Cd2Mg2Te3Se (space group C2, no. 5) / an optimally tuned hybrid with spin-orbit coupling / calculated energy band gap: 2.78 eV
Ge18AsN23 (space group Pm) / HSE / calculated energy band gap: 3.30 eV
RhAuAl2 (space group Cmme) / r²SCAN / calculated energy band gap: 0.00 eV
MoGa8In7Ag16Te16Se16 (space group P2, no. 3) / r2SCAN+rVV10 / calculated energy band gap: 0.00 eV
NaSi3BO8 (space group P21) / HSE / calculated energy band gap: 7.37 eV
InScSe2 (space group R-3m, no. 166) / HSE06+D3 / calculated energy band gap: 0.34 eV
Al6Be8Mg3Ge2N16 (space group P-3m1, no. 164) / HSE / calculated energy band gap: 3.31 eV
Ga2Te3 (space group P42/mnm, no. 136) / HSE / calculated energy band gap: 0.73 eV [measured: Ga2Te3 (F-43m): band gap 1.1 eV (298 K)]